1. reaction Ni(CH2CHCH2)(Cp)* → Ni(CH2CHCH2)* + (Cp)* on Al/Ni-terminated NiAl(110) precovered with 5.3 CH3 per nm², 0.94 nm² cell: rev-vdW-DF2 (remark: the saddle has no imaginary mode on a rigid slab; a lower path may have been missed; DFT didn't follow the whole path) Ni-C distance in the transition state (breaking bond) 2.13 Å, net Bader charge on the adsorbate in the transition state -0.52 e, zero-point correction to the forward barrier -0.08 eV